First-principles data

Within SevenNet-l3i5 (machine-learned potential), Ti2TaVSi8 (C222) is found to have a formation energy of -0.53 eV/atom.
Within PBE, C1 Ge1 Si2 (P3m1) is found to have a formation energy of 0.40 eV/atom.